First-principles data

With MACE-MPA-0 (machine-learned potential), we obtain for V substituting for Ti (site 3 of 3) in Ti3CrAl2C2 (P3m1) (1 in 12) a ΔE<sub>sub</sub> of 0.49 eV.